First-principles data

1. zincblende gallium arsenide [F-43m], defect pair of a Be-on-Ga substitution and an As vacancy, N↑ − N↓ equivalent to 0 μB at q = 0 and 1 μB at q = -1, higher-lying local minimum at q = 0: DD-r2SCAN (remark: one charge is never the lowest (negative U)) transition level above valence band (0/-1) 1.06 eV, transition level below conduction band (0/-1) 0.29 eV
2. a-GaZnO (Ga:Zn = 2:1), O atom (neighbours Ga at 1.85 Å (which has 4 O), Ga at 1.92 Å (4 O), Ga at 1.96 Å (5 O); 2.21 Å from the defect) at an O vacancy (charge +2; the missing O was bonded to 3 Ga; nearest metals Ga at 2.0 Å, Ga at 2.2 Å, Ga at 2.4 Å, Zn at 3.1 Å and Ga at 3.1 Å), spectrum broadened by 1 eV, photon energies calibrated using the experimental ZnO peak: LAK with a full core hole on r2SCAN geometries (remark: not checked against measurements; a learned potential made the glass) peak cross-section of the O K-edge absorption (1st of 2 peaks) 1.44 Mb, peak cross-section of the O K-edge absorption (2nd of 2 peaks) 0.39 Mb
3. alpha-quartz silica, defect pair of a Mg-on-Si substitution and a Li interstitial defect, charge 0, spin 1/2, about C1 symmetry, nucleus: Mg with 4 O at 1.83 to 1.99 Å and 1 Li at 2.60 Å, part of the defect, 1.99 Å from the atom with the most spin: HSE06 (remark: the isotropic part lacks core polarization) principal ²⁵Mg hyperfine value (smallest in size) 2.07 MHz, principal ²⁵Mg hyperfine value (middle in size) 2.93 MHz, principal ²⁵Mg hyperfine value (largest in size) 2.96 MHz
4. oxygen vacancy near the a-Al<sub>2</sub>O<sub>3</sub>/β-Ga<sub>2</sub>O<sub>3</sub>(-201) interface, at a depth of 1.1 Å in amorphous Al<sub>2</sub>O<sub>3</sub> from interface 1, 3-fold coordinated by Al: HSE06 (remark: one site in one model; not converged with the cell's size; a lower structure may be missing; this method missed its lab check; includes rebonding) mass-weighted displacement ΔQ between the charge states (+2/0) 9.6 amu^½ Å
5. A-lanthanum oxide, vanadium-on-La substitution, total spin moment of 1 μB in the +3 charge state and 0 μB in the +2 charge state: HSE06 (remark: such values missed their lab check) effective phonon energy (charge +3, along the +3/+2 configuration coordinate) 22 meV, relaxation energy (charge +2, from the geometry of charge +3) 1.17 eV, Huang Rhys factor (charge +2, from the geometry of charge +3) 40, effective phonon energy (charge +2, along the +3/+2 configuration coordinate) 24 meV, emission width at 0 K (electron capture at charge +3) 0.47 eV
6. In-Ga-Zn oxide (amorphous, 10:1:1 metal atomic ratio), O atom (bonded to 2 In and 1 Zn; 3.79 Å from the defect) at interstitial H (charge +1; as a hydroxyl; nearest metals In at 2.6 Å, Ga at 2.7 Å, In at 2.7 Å, In at 3.3 Å and In at 3.4 Å): r2SCAN (remark: such values missed their lab check; a learned potential made the glass; includes a lasting rearrangement of the glass) quadrupole coupling C_Q of ¹⁷O 4.64 MHz, field-gradient asymmetry η 0.10
7. an In dangling bond (backed by two P and one O) near the interface of HfO2 on In-terminated InP(001), 0.9 Å into the InP from interface 2, the lower cation-terminated (001) face of InP against HfO2, total charge 0, reaction: In-H → bare In + H in a nearby bond: RPBE (remark: one path at one site in one model; the bonds that change differ from those named; not checked against measurements) forward barrier 1.55 eV
8. reaction H<sub>2</sub>* → 2 H* on Al-terminated Al<sub>3</sub>Ta(110) precovered with 15.8 Ta per nm², supercell area of 1.4 nm²: RPBE//rev-vdW-DF2 (remark: not checked against measurements; an adsorbed state may be short-lived; it may split as it lands) reaction energy (each species adsorbed separately) -1.88 eV
9. baddeleyite (zirconia), F-on-O substitution, oxygen site having 3 zirconium neighbours, mean distance 2.09 Å, excess of spin-up over spin-down worth 0 μB at charge +1 and 1 μB at charge 0: HSE06 transition level above valence band (+1/0) 5.11 eV, transition level below conduction band (+1/0) 0.18 eV
10. alpha-alumina [R-3c], defect pair of a Ca-on-Al substitution and a Hf-on-Al substitution, most favourable atomic arrangement for each defect charge: r2SCAN (remark: not checked against measurements) lowest principal value of the elastic dipole (positive if it expands the crystal) (charge 0) 26.9 eV, middle principal value of the elastic dipole (positive if it expands the crystal) (charge 0) 39.8 eV, highest principal value of the elastic dipole (positive if it expands the crystal) (charge 0) 39.8 eV
11. F-covered amorphous HfO<sub>2</sub> (6.7 F atoms/nm²), ligand transfer F* + AlCl2(CH3) → Cl* + AlFCl(CH3), which hands Cl to a top Hf atom (originally bonded to 5 F and 1 O), 1.19 nm² supercell: RPBE//r2SCAN+rVV10 (remark: r2SCAN+rVV10 missed its lab check on barriers; a higher saddle may lie on the way; one patch of a glass that a learned potential made; the surface is metastable, as it has a lower form) activation barrier (from the adsorbed state) 0.62 eV, transition-state energy (relative to the separated reactants) -0.25 eV, reverse barrier (from the adsorbed products) 0.59 eV
12. the reaction IrCp(CO)2* → Ir(cyclo[CCHCHCHCH])(CO)2* + H* on Ir(100): optB88-vdW//rev-vdW-DF2 (remark: the same calculation in rev-vdW-DF2 missed its lab check; it probably has a faster way to split) energy of the transition state relative to the gas-phase reactant -3.76 eV